crystal & space group & case & expt. & method & result \\
\hline
Mn-Co-Al compound Mn24Co4Al & I-43m & - & - & DFT-PBE & magnetic moment per atom 0.00 μB per atom \\
ordered In0.2Ga0.8As & Imm2 & ε_biax = +2% in the (001) plane, all other strains zero & In0.2Ga0.8As (alloy, F-43m): band gap = 1.13 eV (film, 300 K, direct; epitaxial single crystal on (100) GaAs, n = 1e17-1e18 cm-3, electroreflectance) & mBJ & calculated direct band gap 0.637 eV \\